Crystal & Space group & Case & Theory & Cell volume per atom [Å^3/atom] \\
\hline
trigonal ordered Ga0.5Al0.5Sb & P3m1 & +1% uniaxial strain along [1-100] & DFT-LDA & 28 \\